First-principles data

A C atom (in C5H9N2, which has no bond to the surface; bonded to H and 2 N) of reacted 1,3-dimethylimidazol-2-ylidene (turned into C5H9N2 (with H from the slab, with no bond to the surface)) on (0001) surface of ruthenium with every fcc hollow occupied by one hydrogen atom (coverage 0.99 × 10¹⁴ cm⁻²) was studied in r2SCAN on r2SCAN+rVV10 geometries (remark: other products may be lower), where its ground-state partial charge on C from Bader analysis equals 1.06 e.
Within rev-vdW-DF2, the reaction CH3N* → CH2N* + H* on N-terminated ε-TaN(10-11) (remark: not checked against measurements) is found to have a reaction energy at infinite separation of the adsorbed species of -0.51 eV.
An Os-for-Ga substitution (OsGa) in alpha-gallium mononitride (total spin moment of 0 μB in the +1 charge state and 1 μB in the 0 charge state) was studied in HISS (remark: this method missed its lab check), where its (1+/0) charge transition level above the VBM equals 3.16 eV and its (1+/0) charge transition level below the CBM equals 0.90 eV.
The reaction O-H* + HfCl4 → O-HfCl3* + HCl at a full inhibitor layer of benzenethiol (bound by PhSH + OH* → C6H5S* + H2O; 4.2 per nm²), less one molecule per cell, on a-HfO₂ (6.7 OH/nm²) (A = 1.19 nm² per cell) was studied in rev-vdW-DF2//r2SCAN+rVV10 (remark: not checked against measurements; one patch of a glass that a learned potential made), where its reaction energy between isolated reactants and isolated products equals 0.62 eV.
Within ωB97M-V//ωB97X-D3(BJ), CHFBr⁺ → CHBr⁺ + F (gas phase) (remark: not checked against measurements) is found to have a dissociation energy (T = 0 K) of 5.57 eV.
Within r2SCAN+rVV10, wurtzite ZnO containing 16.7 at.% magnesium relative to total cations (fully relaxed, single Zn₄₀Mg₈O₄₈ SQS) (remark: this method missed its lab check) is found to have an ion-clamped dielectric constant perpendicular to c of 3.97 and an extraordinary component of the high-frequency dielectric tensor, E ∥ c of 4.04.
Within ωB97M-V//ωB97X-D3(BJ), the gas-phase dissociation ZnMe(GeH3)⁺ → Zn(GeH3) + CH3⁺ (remark: not checked against measurements) is found to have a dissociation energy (T = 0 K) of 4.16 eV.
Within rev-vdW-DF2, one N atom filling a single Ti vacancy 5.1 Å beneath the Si/Ti-terminated (210) facet of TiSi (axes b < c < a, N relaxes off the site) (remark: this method missed its lab check on pure metals) is found to have a substitution energy of N for Ti (N referenced to gas-phase NH₃ minus 3/2 H₂, Ti to solid Ti) of 3.70 eV.
A Tc atom occupying a Ga lattice site in beta-Ga2O3 (on the Ga site with 6 O neighbours at a mean 2.00 Å, net spin 2 μB at charge +2 and 3 μB at charge +1) was studied in HISS (remark: the carrier changes its orbital on the way; the host also self-traps holes; such barriers missed their lab check, and real ones can be far lower), where its non-radiative hole-capture barrier by Marcus theory, starting from charge state +1 equals 0.00 eV.
aqueous [Ti(C6H11NO4)(OH)2] (distorted octahedral, singlet, ligand bound by 1 alcohol O, 1 alcohol OH, 1 amine N and 1 carboxyl O, protonated at coordinated alcohol O; ligand, in any protonation state: bicinate) was studied in B3LYP-D4/C-PCM with no outer waters, where its bond length from Ti to the ligand's alcohol O equals 1.838 Å, its Ti–O(carboxyl) bond length equals 2.009 Å, its bond length from Ti to the ligand's alcohol OH equals 2.267 Å, its distance from the Ti center to the coordinated amine nitrogen equals 2.309 Å, its shortest titanium–hydroxide bond length equals 1.846 Å and its greatest titanium–oxygen distance to coordinated OH⁻ equals 1.853 Å.
Within scalar-relativistic MP2, a two-atom system of uncharged Ne and Si in free space (lowest electronic state found, relative to the separated-atom limit) (remark: not checked against measurements) is found to have a V(r = 0.1 Å) of 10475.7 eV, a V(r = 0.125 Å) of 7359.0 eV, a V(r = 0.15 Å) of 5443.2 eV, a V(r = 0.2 Å) of 3256.6 eV, a V(r = 0.25 Å) of 2068.7 eV and a V(r = 0.3 Å) of 1369.0 eV.
Within PBE0-D3(BJ), the gas-phase reaction Al(dmap)(CH3)2 → Al(CH3N(CH2)CH2CH(CH3)O)(CH3) + CH4 (dmap: 1-dimethylamino-2-propoxide) (remark: the same calculation in ωB97M-V missed its lab check on main-group barriers) is found to have an activation enthalpy ΔH‡ at 298 K, one step of 227.8 kJ/mol and an entropy of activation at 298 K and 1 bar for a single step of -5 J/(mol K).
Within PBEsol on r2SCAN geometries, Rb interstitial in hydrogenated amorphous silicon carbonitride (a-SiCN:H, 39 at.% H) (q = +1 e, averaged over the simulation cells) (remark: not checked against measurements; the glass is a bond-switching model) is found to have an energy barrier to migrate 10 Å from the most stable site of 0.76 eV.
MoCl5 adsorbed on a full inhibitor layer of bis(dimethylamino)dimethylsilane (bound by SiMe2(NMe2)2 + H* → SiC4H12N* + C2H7N; 2.1 per nm²), less one molecule per cell, on amorphous SiO2 with 4.1 OH per nm² (1.45 nm² cell, gas at 10 Pa) was studied in transition-state theory on r2SCAN+rVV10 (remark: not checked against measurements; a better pose may have been missed; one patch of a glass that a learned potential made; the reference layer relaxed to a lower form; the slab has a lower form; with estimated vibrations), where its log10 of the equilibrium site occupancy (fraction of sites) by the intact molecule at 400 °C, neglecting reactions equals -7.7.
H-decorated O vacancy near the interface of amorphous HfO₂ on amorphous SiO₂ (1.2 Å into the a-HfO₂ from interface 1) was studied in HISS (remark: one site in one model; shallow levels aren't counted; the passivant doesn't stay bonded at the defect; includes a wider rearrangement of the stack; its rebonding leaves an atom further out short of a bond; its depth differs with its charge), where its equilibrium charge state for E_F = E_VBM of a-HfO₂ equals 3 e and its charge state of lowest formation energy at the conduction band minimum of amorphous HfO₂ equals -1 e.
an adlayer of SiH3 on Si-terminated tetragonal MoSi2(112) (1.24 nm² cell) was studied in rev-vdW-DF2 (remark: not checked against measurements; the surface itself rearranges), where its mean reaction energy per adsorbate for forming the adlayer from SiH₄(g) and H₂(g), at 8.1 nm⁻² equals -0.33 eV.
Within ωB97M(2)//PBE0-D3(BJ), the gas-phase reaction GaMe2(OMe) → GaMe(OMe) + Me (remark: not checked against measurements) is found to have an enthalpy of bond dissociation at 298 K of 318.0 kJ/mol.
the product complex of the gas-phase abstraction WCl5 + SiCl3 → WCl4 + SiCl4 (triplet) was studied in PBE0-D3(BJ)//ωB97X-D3(BJ) (remark: not checked against measurements; strong spin-orbit coupling is left out), where its relative enthalpy at 298 K (vs. separated reactants) equals -200.7 kJ/mol.
An In atom (neighbours O at 2.13, 2.15, 2.24 and 2.26 Å; H at 1.86 Å; nearest metal Zn at 3.11 Å; 1.86 Å from the defect) at interstitial H (charge -1; as H on metal; nearest metals In at 1.9 Å, Zn at 1.9 Å, In at 2.3 Å, Ga at 3.1 Å and In at 3.3 Å) in low-density non-crystalline InGaZnO₄ (mass density 4.75 g/cm³) was studied in HSE06 ΔSCF on r2SCAN geometries (remark: not checked against measurements; a learned potential made the glass; usually not the lowest form at this charge; includes a lasting rearrangement of the glass; without the cell's charged background, about 0.2 eV higher per unit of positive charge), where its indium 3d core-level binding energy minus its mean value in the film without defects equals 0.48 eV.
Within r2SCAN with HSE06 band edges, a Be-for-In substitution (BeIn) in cubic diindium trioxide (24d site, 6-fold O coordination, mean distance 2.19 Å) (remark: a further charge may be stable; this method missed its lab check) is found to have a highest thermodynamically stable charge state of 3 e and a lowest stable net charge of -1 e.
Within r2SCAN, Zn at the Σ13 symmetric tilt grain boundary of fcc Cu with boundary plane (320) and tilt axis [001] (Γ = 1/0.69 atoms/nm²) (remark: only its sign was checked against measurements) is found to have a ΔW_sep per solute atom (Rice-Wang), solute at the most stable site of either fracture surface, negative for embrittlement of -0.14 eV and a change in work of separation per area, solute in the most favourable surface site on either side of the fracture of -0.03 J/m2.
vacant O site near the boundary between non-crystalline SiO₂ and non-crystalline InGaZnO₄ (model 2) (distance to interface 2 = 5.5 Å, in a-InGaZnO₄, neighbors 3 × Ga, 1 × In, E_F − E_VBM(a-InGaZnO₄) = 0, μ from the O₂ molecule) was studied in r2SCAN (remark: one site in one model; not converged with the cell's size; not checked against measurements), where its ΔH_f (q = +1) equals 2.16 eV and its ΔH_f (q = 0) equals 4.19 eV.
a single O atom on pristine α-Al₂O₃(0001) was studied in transition-state theory on r2SCAN+rVV10 (remark: this method missed its lab check on barriers), where its per-path rate constant for hopping in the lowest-barrier direction at 25 °C equals 3.9e-12 s⁻¹, its per-path rate constant for hopping in the lowest-barrier direction at 100 °C equals 3.2e-07 s⁻¹, its per-path rate constant for hopping in the lowest-barrier direction at 250 °C equals 0.13 s⁻¹ and its per-path rate constant for hopping in the lowest-barrier direction at 400 °C equals 170 s⁻¹.
Within scalar-relativistic LDA, a two-atom system of uncharged Si and Xe in free space (lowest electronic state found, classical scattering, repulsive part of the potential, vs. center-of-mass energy) (remark: not checked against measurements) is found to have a momentum-transport cross section for collisions at 100 eV of 4.58 Å², a momentum-transport cross section for collisions at 300 eV of 2.58 Å², a momentum-transport cross section for collisions at 1000 eV of 1.28 Å² and a momentum-transport cross section for collisions at 3000 eV of 0.604 Å².
Within ωB97X-D3(BJ), gaseous GeCl2(C2H4)⁻ (doublet, anion of: dichloro(ethylene)germanium) is found to have a Hirshfeld spin population on the ethylene ligand of 0.84.
Within LDA, cation–anion codoped Pca2₁ ZrO₂ (V on 12.5% of cation sites, N on 6.25% of anion sites) (fully relaxed, single Zr₂₈V₄O₆₀N₄ SQS) (remark: a more distorted form of the stress-free polar phase is lower) is found to have an average clamped static dielectric constant of 31.8, a static k value along the long a-axis at fixed strain of 22.2, a low-frequency dielectric constant along [010], clamped cell of 35.8 and a static dielectric constant along the polar c axis at fixed strain of 37.4.
Substitutional Ag on the W site at the maximum of the generalized stacking fault energy (GSFE) curve for 1/2[11̄1] slip on the (110) plane in wolfram (W) [Im3̄m, No. 229] was studied in RPBE on r2SCAN geometries (remark: not checked against measurements; the reference site may not be converged), where its segregation energy at the site closest to the fault plane (negative = bound) equals -0.984 eV.
An O atom (bonded to 2 In and 1 Ga; 3.30 Å from the defect) at an O vacancy (charge 0; the missing O was bonded to 1 In and 3 Ga; nearest metals In at 1.8 Å, Ga at 2.0 Å, Ga at 2.3 Å, Ga at 2.3 Å and Zn at 3.5 Å) in amorphous In-Ga-Zn oxide (In:Ga:Zn = 2:3:1) was studied in r2SCAN (remark: not checked against measurements; a learned potential made the glass; with the core hole its sign may differ), where its initial-state oxygen 1s core-electron binding energy minus its mean value in the film without defects equals -0.11 eV and its initial-state oxygen 1s core-electron binding energy minus that of the same atom without the defect equals -0.06 eV.
the gas-phase reaction BMe3 → BMe2 + Me was studied in a collision-limit estimate on ωB97M-V//PBE0-D3(BJ) (remark: not checked against measurements), where its log10 of the upper limit to the high-pressure-limit rate constant (s⁻¹) at 200 °C equals -29.7, its log10 of the upper limit to the high-pressure-limit rate constant (s⁻¹) at 300 °C equals -21.2 and its log10 of the upper limit to the high-pressure-limit rate constant (s⁻¹) at 400 °C equals -15.2.
Within r2SCAN+rVV10, a freestanding HfO₂ membrane with (101) faces and 6 cation layers, derived from the tetragonal P42/nmc polymorph (indexed on a 3.6 × 3.6 × 5.2 Å cell, bare, doped with 1 Al for Hf and 1 interstitial H per 45 Å² cell, dopants in the middle layers) (remark: not checked against measurements; the doped film is only metastable) is found to have an average ECN of Al of 4.6, a mean distance from Al to its bonded neighbours of 1.855 Å, a ⟨q_Bader⟩ of Al of 2.50 e, a minimum Al–H distance of 2.07 Å and an avg. bond-vector change (far from dopants) of 0.16 Å.
Within TASK on r2SCAN geometries, P63mc 4H-SiC with 2.08% As occupancy of the C sublattice (1.0×10²¹ cm⁻³) (neutral dopants periodically arranged on hexagonal sites (4 Si neighbors, symmetry 3m), undoped lattice constants from r2SCAN, SOC omitted) (remark: not checked against measurements; another form is close in energy, and other methods may prefer it) is found to have an rms electron–impurity matrix element times supercell volume at momentum transfer 1.18 Å⁻¹, 0.00 eV from the band edge of 76 eV Å³.
the gas-phase dissociative ionization e⁻ + ZnEt(SH) → Zn(SH)⁺ + C2H5 + 2 e⁻ was studied in B2GP-PLYP-D3(BJ)//ωB97X-D3(BJ) (remark: not checked against measurements), where its thermodynamic threshold (T = 0 K) equals 10.95 eV.